First-principles data

Formula  Symmetry  System  Functional  Remark  Result
Sr2Pt3Sn  R-3m  lattice fixed to that of Sr2Rh3Sn  r2SCAN  -  DOS within ~0.2 eV of E_F 0.469 states/eV per atom; direction-averaged Drude plasma frequency 5.158 eV; Drude plasma frequency for light polarized in the basal plane 4.297 eV; Drude plasma energy ħω_p along the c axis 6.550 eV; mean ρ_0 × λ over crystal directions 12.74 10⁻¹⁶ Ω m²; ρ_0λ within the basal plane 16.62 10⁻¹⁶ Ω m²
AlB2-type zirconium diboride  -  -  HISS  -  DOS within ~0.2 eV of E_F 0.079 states/eV per atom
Sc6Ga2N  Fm-3m  -0.5% (001) biaxial strain  r2SCAN  -  DOS within ~0.2 eV of E_F 0.912 states/eV per atom; E_strained − E_unstrained 0.384 meV atom⁻¹; half-trace of the in-plane stress tensor (compression negative) -0.718 GPa
Sn3S  R-3c  -  r2SCAN+rVV10  -  DOS within ~0.2 eV of E_F 0.490 states/eV per atom
Ti4C3O  Cmmm  -  vdW-DF  -  DOS within ~0.2 eV of E_F 0.356 states/eV per atom
LaCuIn3  I4mm  -  WC  -  DOS within ~0.2 eV of E_F 0.345 states/eV per atom
NbZrAg  I4mm  lattice fixed to that of HfZrAg  optB88-vdW  -  DOS within ~0.2 eV of E_F 1.475 states/eV per atom; average band velocity magnitude at E_F 2.466 10⁵ m/s
Hf4Mo  R-3m  -  HSE06  -  DOS within ~0.2 eV of E_F 0.558 states/eV per atom
PdPtIn2  Fm-3m  -  AM05  -  DOS within ~0.2 eV of E_F 0.357 states/eV per atom; average band velocity magnitude at E_F 10.08 10⁵ m/s
BaCuZn3  I4mm  -  PBEsol  -  DOS within ~0.2 eV of E_F 0.602 states/eV per atom; direction-averaged Drude plasma frequency 5.321 eV; Drude plasma frequency for light polarized in the basal plane 5.691 eV; Drude plasma energy ħω_p along the c axis 4.492 eV; mean ρ_0 × λ over crystal directions 11.19 10⁻¹⁶ Ω m²; ρ_0λ within the basal plane 9.806 10⁻¹⁶ Ω m²
NbWCN  Pmn21  -  PBEsol  -  DOS within ~0.2 eV of E_F 0.130 states/eV per atom
CaPdAlSi2  I-4m2  +1.2% biaxial strain in the (100) plane  r2SCAN  -  DOS within ~0.2 eV of E_F 0.207 states/eV per atom; E_strained − E_unstrained 3.289 meV atom⁻¹; half-trace of the in-plane stress tensor (compression negative) 2.463 GPa
D022 WNi3  -  at p = 5 GPa  MS2  -  DOS within ~0.2 eV of E_F 0.663 states/eV per atom; average band velocity magnitude at E_F 3.132 10⁵ m/s
Mo5GeSi4  P4/mmm  -  r2SCAN+rVV10+SOC  doubtful  DOS within ~0.2 eV of E_F 1.013 states/eV per atom
Fe9Ge  C2/m  at 10 GPa  PBEsol  -  DOS within ~0.2 eV of E_F 0.945 states/eV per atom; electron spin polarization in an energy window around E_F 4.64 %; largest atomic spin magnetic moment 2.249 Bohr magnetons
eta-AuSn4  Ccce  +1.6% biaxial strain in the (001) plane  AM05  -  DOS within ~0.2 eV of E_F 0.460 states/eV per atom; E_strained − E_unstrained 3.753 meV atom⁻¹; half-trace of the in-plane stress tensor (compression negative) 1.360 GPa